- amorphous InGaZnO4, O atom (bonded to 2 In and 2 Ga at 1.87 to 2.38 Å), defect-free, quenched sample 3: HSE06 on r²SCAN geometries (remark: such values missed their lab check; a learned potential made the glass) C_Q (e²qQ/h) of ¹⁷O -1.91 MHz